First-principles data

PET-MAD-S 1.6 (machine-learned potential) run on ScYAl2N4 (space group R3m) finished: wavenumber of the lowest-lying optical phonon at the Brillouin zone centre (negative if imaginary) = 140.4 cm^-1